Q: What does r2SCAN meta-GGA give for Ag4SeF2 (Fdd2)?
A: The absorption of a small sphere in water (400 to 700 nm) is 8.2 μm²/μm³ and the absorption of a small sphere in water (700 to 1350 nm) is 3.6 μm²/μm³.

Q: What does r2SCAN meta-GGA give for Cr8Mn (I4/mmm)?
A: The shear modulus is 108 GPa, the Young's modulus is 223 GPa, the Poisson ratio is 0.04, the density is 6.62 g/cm³, the hydrostatic bulk modulus is 80.2 GPa and the universal anisotropy index is 0.04.

Q: What does r2SCAN meta-GGA give for IrCuZn (P3m1)?
A: The absorption of a small sphere in water (400 to 700 nm) is 13 μm²/μm³ and the absorption of a small sphere in water (700 to 1350 nm) is 4.4 μm²/μm³.

Q: What does r2SCAN+rVV10 give for LiPbInCl6 (P-31c)?
A: The mean Bader charge (Li) is 0.91 e, the mean Bader charge (Pb) is 1.38 e, the mean Bader charge (In) is 1.76 e and the mean Bader charge (Cl) is -0.68 e.

Q: What does r2SCAN meta-GGA give for Y3Pt12Zn (P4/mmm)?
A: The mean interband ε2 from 800 to 2500 nm is 37.

Q: What does r2SCAN meta-GGA give for ZrNbAlC (P63mc)?
A: The bulk modulus is 158 GPa.

Task: estimate the r2SCAN+rVV10 result for C5H16ClN2O4PPd (P-1).
Answer: mean Bader charge (N) -1.04 e, mean Bader charge (H) 0.24 e, mean Bader charge (Pd) 0.74 e, mean Bader charge (C) 0.05 e, mean Bader charge (P) 3.60 e and mean Bader charge (O) -1.42 e

Q: What does r2SCAN+U give for Fe3O(TeO3)3Cl (P2_1/c)?
A: The electrons per atom (filled shells, Cl 3p) is 5.6, the band centre from the valence band top (filled shells, Cl 3p) is -1.24 eV, the electrons per atom (filled shells, O 2p) is 5.1 and the band centre from the valence band top (filled shells, O 2p) is -2.92 eV.

Task: estimate the r2SCAN meta-GGA result for LaAgPF (P4/nmm).
Answer: distance to the next valence band 0.00 eV

Task: estimate the r2SCAN+rVV10 result for KZnScCl6 (P-31c).
Answer: calculated band gap 4.19 eV

Q: What does r2SCAN meta-GGA give for Y2Ag2Al3 (Cmcm)?
A: The mean Bader charge (Y) is 1.61 e, the mean Bader charge (Ag) is -1.32 e and the mean Bader charge (Al) is -0.19 e.

Task: estimate the r2SCAN meta-GGA result for Ti8FeZn3 (P4/mmm).
Answer: volume 15.6 Å³/atom

Q: What does r2SCAN meta-GGA give for PtAg3 (C2/m)?
A: The calculated band gap is 0.00 eV.

Q: What does r2SCAN meta-GGA give for Sn4OF6 (P2_12_12_1)?
A: The bulk over shear modulus is 1.33, the longitudinal sound speed is 2.38 km/s, the transverse sound speed is 1.46 km/s, the mean sound speed is 1.61 km/s, the Debye temperature is 178 K and the minimum lattice thermal conductivity is 0.41 W/(m K).

Task: estimate the r2SCAN meta-GGA result for Ti2SnS (R3m).
Answer: nearest neighbours (Ti–S) 2.37 Å and nearest neighbours (Ti–Sn) 2.88 Å

Q: What does r2SCAN meta-GGA give for La2ScPt4Si3 (P-4m2)?
A: The electrons per atom (filled shells, La 5d) is 2.2, the band centre from the Fermi level (filled shells, La 5d) is -2.79 eV, the electrons per atom (filled shells, La 4f) is 0.2, the band centre from the Fermi level (filled shells, La 4f) is -2.34 eV, the electrons per atom (filled shells, Sc 3d) is 1.8 and the band centre from the Fermi level (filled shells, Sc 3d) is -2.69 eV.